Simulation summary

We ran DFT (PBEsol) on Hf5ZrVSb2 (Amm2) and found that its theoretical density is 11.44 g cm⁻³, its mean nearest-neighbour (NN) spacing is 2.810 Å, its lattice parameter a is 3.653 Å, its b-axis length is 13.23 Å, its c lattice constant is 7.678 Å and its mean interatomic distance between zirconium and its 2 nearest neighbouring atoms is 2.603 Å.